DFT results

Task: estimate the rVV10 result for Sr2SI2 (C2/m, no. 12).
Answer: V/N 36.9 Å³/atom

Task: estimate the r²SCAN result for PdRbCsSe2 (C2/m, no. 12).
Answer: V/N 31.3 Å³/atom